Computed values

Au1 O3 Ru1 in Pmmm | GGA-PBEsol | atomic volume: 11.7 Å³ per atom
I6 Mn1 Sr2 in P-31m | r2SCAN+rVV10 | formation energy from the elements: -1.81 eV/atom
Au2 Na2 Te4 Th1 in C2/m | GGA-PBEsol (remark: doubtful) | calculated smallest valence-to-conduction band gap at the same k-point: 0.699 eV
Al2 B3 N5 in R3m, 20 GPa | evGW0@PBEsol | calculated energy band gap: 4.05 eV
Cu3 Fe1 In2 S6 in C2 | mBEEF (remark: not the ground state) | magnetic moment: 0.41 μB per atom
Cu1 Pt1 Ti1 in P4/nmm | GGA-PBEsol | atomic volume: 14.3 Å³ per atom
La1 Pt2 Ti1 Zn1 in I-4m2 | LDA (remark: doubtful: it includes the strain energy of another functional's geometry) | formation energy from the elements: -0.81 eV/atom
Ga5P3Sb2 in R3m | MS0 | calculated energy band gap: 0.00 eV